First-principles data

HfInPd2 [P4/mmm], +1.6% biaxial strain in (001), no Poisson relaxation / DFT (r2SCAN) / computed energy band gap: 0.0 eV [experimental value: unstrained HfInPd2 (Heusler, Fm-3m): band gap = 0 eV (a metal, no gap)]